Simulation summary

Compound; Symmetry; System; Functional; Calculated band gap [eV]
BaSb2; P21/m, no. 11; ε_[010] = -3%, uniaxial; DFT (PBEsol); 0.00
Cd2ZnSeTe2; Imm2, no. 44; under biaxial strain of +3% in the (100) plane; HSE06@PBE; 0.92